Computed values

Task: estimate the DFT-r2SCAN result for As4Si3 [P-43m, no. 215].
Answer: cell volume per atom 21.6 Å^3/atom

Task: estimate the derived from r²SCAN and from AFQMC on cohesion (with the RPA's size correction) result for Mg5S4Se [R-3m, no. 166].
Answer: AFQMC cohesive energy density 0.2169 eV/Å³

Q: What does DFT-r2SCAN give for Sr2CuO4 (strontium copper oxide) [I4/mmm, no. 139]?
A: The net magnetic moment μ is 0.00 Bohr magnetons per atom.

Task: estimate the optB86b-vdW result for Mg2Ga2Te5 [P-3m1].
Answer: net magnetic moment μ 0.00 Bohr magnetons per atom

Q: What does the RPA on the spins' coupling (on r²SCAN+U's orbitals) give for double perovskite In2MnNiO6 (remark: too small to rank the orders)?
A: The RPA energy difference ΔE = E(AFM) − E(FM) is 2 meV per magnetic atom.

Q: What does r²SCAN+U give for rutile-type manganese difluoride?
A: The net magnetic moment μ is 0.00 Bohr magnetons per atom.

Task: estimate the DFT-HSE06 result for CdCu2GeSSe3 [Cm, no. 8].
Answer: calculated band-gap energy 1.05 eV

Q: What does DFT-HSE06 give for Ca3FeRhO6 (calcium iron rhodium oxide) [R-3c, no. 167]?
A: The calculated band-gap energy is 2.87 eV.